1. CoRuP₂ (Pmc2₁, no. 26): r2SCAN meta-GGA volume 12.5 Å³/atom